Simulation summary

AlH(iPr-amd) adsorbed on Al-terminated NiAl(100), iPr-amd: N,N'-diisopropylacetamidinate
functional: rev-vdW-DF2
longest C-N bond length within the adsorbate: 1.57 Å
Al-H bond length within the adsorbate: 1.60 Å

4H-silicon carbide, Sc_Si-Sc_Si pair, 4H polytype, charge -1, spin 1/2, on the quasi-cubic site of Si and the quasi-cubic site of Si, about C1 symmetry
functional: PBEsol on HSE06 geometries
net spin on all the C atoms: 0.83 electrons
net spin on all the Sc atoms: 0.12 electrons
net spin on all the Si atoms: 0.05 electrons

Al substituting for Cu at the Σ5 (210)[001] symmetric tilt grain boundary in fcc Cu, one Al atom per 0.14 nm² of boundary, pulled along its normal at 0 K with the lateral lattice held, 30-site bicrystal 3.6 Å across at its narrowest with boundaries 12 Å apart
functional: RPBE
remark: not checked against measurements; too small to tell from the scatter between runs
change in the ideal tensile strength from the clean boundary's: 0.5 %

clean monoclinic HfO2(-111), reaction SiH4 → SiH3* + H* (dissociative adsorption), 1.31 nm² cell
functional: r²SCAN+rVV10
Si-O distance at the transition state (a bond that the reaction forms): 1.66 Å
H-Hf distance at the transition state (a bond that the reaction forms): 1.90 Å
Si-H distance at the transition state (a bond that the reaction breaks): 2.22 Å
lower bound on the transition state's imaginary frequency: 273 cm-1

titanium diboride (TiB2) (P6/mmm, #191), Mn_i diffusion
functional: optB86b-vdW on r²SCAN geometries
remark: not checked against measurements; may not be converged with the cell's size
solution energy at the highest saddle (against bulk Mn): 8.46 eV

aqueous Si-O scission with OH⁻ as the etching species (Si(OSiH3)(OH)2-OSiH3 cluster for SiO2), 2 further explicit waters, etchant at 1 mol/L, associative path
functional: PBE0-D3(BJ)/SMD//B3LYP-D4
remark: this method missed its lab check
Gibbs energy barrier at 25 °C (largest rise from the reactants or any minimum reached first): 61.4 kJ/mol
log10 of the Eyring rate per bond in s⁻¹ (25 °C, 1 mol/L of etchant): 2.0

zincblende gallium arsenide (F-43m, #216), Au_Ga center, charge -2
functional: DFT-r2SCAN
Bader charge of As (mean over 4 atoms 2.5 Å from the defect's centre): -0.49 e
Bader charge of Ga (mean over 11 atoms 4.0 Å from the defect's centre): 0.66 e

Ti substituting for Si at the coincidence interface of tetragonal WSi2(110) with N-terminated TiN(111), one solute atom per 0.71 nm², matched at 4:9 surface cells, rotated by 0.2°, TiN strained by 1.2% and 0.4%
functional: RPBE
remark: the same calculation in r2SCAN missed its lab check; an idealized interface, with no sites tried inside the TiN; the fracture surfaces are metastable
Rice-Wang change in the work of separation per solute atom (negative if embrittling) (solute on the TiN fracture surface): -0.35 eV

GaN(0001) with OH on 75% and H2O on 25% of the top-layer Ga atoms, reaction O-H* + Ti(NMe2)4 → O-Ti(NMe2)3* + HNMe2 (first ligand exchange), 1.05 nm² cell
functional: ωB97M-V//r²SCAN+rVV10
remark: r2SCAN+rVV10 missed its lab check on barriers; a higher saddle may lie on the way; other bonds change too; the polar slab has an unscreened field; the saddle covers only a later part of the step; the saddle covers only part of the step; the saddle may be that of another motion
reverse barrier (from the adsorbed products): 0.41 eV

decomposition of SiH3CH3* into SiH2CH3* and H* over Si-terminated C54 TiSi2(111) with C6H6 preadsorbed at 1.7 × 10¹⁴ cm⁻², 1.82 nm² cell
functional: r²SCAN+rVV10//rev-vdW-DF2
remark: the same calculation in rev-vdW-DF2 missed its lab check on clean surfaces' barriers; it binds differently on the clean surface; the clean surface's cell may differ in width; the clean surface's value is doubtful
energy of the transition state less that on the clean surface, both relative to the gas: 0.02 eV

zincblende zinc selenide, V_Se-N_Se pair, in its lowest form at each charge
functional: DFT-HSE06
remark: not checked against measurements
change in formation energy at a hydrostatic volume change of -1.5% (charge +1, Fermi level at the valence band top): -59 meV
change in formation energy at a hydrostatic volume change of +1.5% (charge +1, Fermi level at the valence band top): 49 meV
change in formation energy at -2% biaxial strain in the (001) plane in the most favourable orientation (charge +1, Fermi level at the valence band top): -55 meV
change in formation energy at +2% biaxial strain in the (001) plane in the most favourable orientation (charge +1, Fermi level at the valence band top): 88 meV
change in formation energy at -1% strain under uniaxial stress along [110] in the most favourable orientation (charge +1, Fermi level at the valence band top): 19 meV
change in formation energy at +1% strain under uniaxial stress along [110] in the most favourable orientation (charge +1, Fermi level at the valence band top): 10 meV

CH3OH on C2H5/Ru(0001) at a precoverage of 5.9 C2H5/nm², 1.02 nm² cell
functional: r²SCAN+rVV10//rev-vdW-DF2
remark: the same calculation in rev-vdW-DF2 missed its lab check on clean surfaces
adsorption energy (negative if bound): -0.39 eV

amorphous multicomponent oxide with In, Ga and Zn cations in a mole ratio of 2:1:3, Zn atom (bonded to 4 O; 2.64 Å from the defect) at an O vacancy holding one H (charge -1; as H on metal; the missing O was bonded to 3 In and 1 Zn; nearest metals In at 2.0 Å, In at 2.1 Å, Zn at 2.4 Å, Zn at 3.2 Å and Zn at 3.2 Å)
functional: DFT-r2SCAN
remark: such values missed their lab check; a learned potential made the glass; it may ionize in a larger cell; metals trap two of the electrons, and in HSE06 such forms are almost never as stable as charge +1; includes a lasting rearrangement of the glass
quadrupole coupling C_Q of ⁶⁷Zn: 19.3 MHz
field-gradient asymmetry η: 0.65

antimony volume diffusion in crystalline fcc iridium
functional: DFT-PBEsol
remark: the same calculation in r2SCAN missed its lab check
migration barrier of the pair of substitutional Sb and a vacancy on Ir sites: 2.83 eV

Si-Sn co-doped Pbcn HfO2 (6.25 cat.% Si, 6.25 cat.% Sn), stress-free, one quasi-random Hf28Si2Sn2O64 cell
functional: r²SCAN+rVV10
remark: not checked against measurements; the polar phase is strongly distorted
energy relative to the polar Pca21 phase: 9.0 meV per formula unit

vacant O site near the interface of orthorhombic-phase HfO2(100) on amorphous SiO2, 1.8 Å into the orthorhombic HfO2 from interface 1, total charge 0, reaction: the O vacancy + H2 → 2 H on its cations
functional: DFT-r2SCAN
remark: one path at one site in one model; an end point may not be fully relaxed; more than one step, with one saddle converged; not checked against measurements
forward barrier: 0.36 eV